Computed values

Ti₇V₆ (space group R3̄m, no. 166) / r2SCAN / crystallographic density D_x 5.27 g/cm3
CeNi₂Sb₂ (space group P4/nmm, no. 129) / r2SCAN / crystallographic density D_x 8.37 g/cm3
AlCoGaS₄ (space group P4₁22, no. 91) / r2SCAN / crystallographic density D_x 3.77 g/cm3
Hf₄IrMn₃ (space group Pmmm, no. 47) / r2SCAN / crystallographic density D_x 12.7 g/cm3
cubic double perovskite BiF₆KRb₂ / r2SCAN / crystallographic density D_x 4.15 g/cm3
GeLa₂Pd₄Pt₂ (space group I4/mmm, no. 139) / r2SCAN (remark: elastically unstable) / crystallographic density D_x 11.1 g/cm3
Ni3SnS4 (space group C2) / r2SCAN / crystallographic density D_x 4.82 g/cm3
AgF₁₁Te₂ (space group Ima2, no. 46) / r2SCAN / crystallographic density D_x 3.98 g/cm3
In₂Mg₄Sr₃ (space group C2/m, no. 12) / r2SCAN / crystallographic density D_x 3.47 g/cm3
C14H16CuN6S2 (space group Cmc21) / r²SCAN+rVV10 / crystallographic density D_x 1.60 g/cm3
Ga₆MgZn₁₂ (space group R3̄, no. 148) / r2SCAN (remark: elastically unstable) / crystallographic density D_x 6.87 g/cm3
ClO₄PU (space group Cmcm, no. 63) / r²SCAN+U / crystallographic density D_x 5.62 g/cm3
AuLa₈Pd₅ (space group I4̄, no. 82) / r2SCAN / crystallographic density D_x 7.78 g/cm3
LaZn2In (space group Pmma) / r2SCAN (remark: elastically unstable) / crystallographic density D_x 7.16 g/cm3
La5RuPb3 (space group P63/mcm) / r2SCAN / crystallographic density D_x 8.03 g/cm3
Cu₂LaO₂ScSe₂ (space group P4mm, no. 99) / r2SCAN / crystallographic density D_x 6.30 g/cm3
C4H15NO12Si5 (space group P21) / r²SCAN+rVV10 / crystallographic density D_x 1.96 g/cm3
SrCaS6 (space group C2) / r2SCAN / crystallographic density D_x 2.79 g/cm3
CuCo2F6 (space group P42/mnm) / r²SCAN+U (remark: elastically unstable) / crystallographic density D_x 4.76 g/cm3
CoO₈Sr₄Ti (space group Cmmm, no. 65) / r²SCAN+U / crystallographic density D_x 5.33 g/cm3
NaMoF6 (space group C2/m) / r²SCAN+U / crystallographic density D_x 2.91 g/cm3
Cl₃K₂N₃O₆Pt (space group P2₁/m, no. 11) / r2SCAN / crystallographic density D_x 3.20 g/cm3
CaRh₂Sb₂ (space group P4/nmm, no. 129) / r2SCAN / crystallographic density D_x 7.63 g/cm3
orthorhombic CuS (space group Cmcm) / r2SCAN / crystallographic density D_x 4.74 g/cm3 [observed: CuS (covellite, P63/mmc): density = 4.681 g/cm³]
NbVO4 (space group C2221) / r²SCAN+U (remark: elastically unstable) / crystallographic density D_x 4.70 g/cm3
Pd2Bi (space group Cmcm) / r2SCAN / crystallographic density D_x 12.5 g/cm3
Cr₂CuO₈W (space group Cmmm, no. 65) / r²SCAN+U / crystallographic density D_x 6.55 g/cm3
CuGa₂PtSr (space group P4/nmm, no. 129) / r2SCAN / crystallographic density D_x 8.34 g/cm3
Ba₄Ca₂Sr₃ (space group C2/m, no. 12) / r2SCAN / crystallographic density D_x 2.89 g/cm3
Ag₃F₈Ta (space group C222, no. 21) / r²SCAN+rVV10 / crystallographic density D_x 5.49 g/cm3
BaNbO₆SrY (space group P1̄, no. 2) / r2SCAN / crystallographic density D_x 5.71 g/cm3
Ba2YbCu3O7 (space group Pmmm) / r2SCAN / crystallographic density D_x 7.32 g/cm3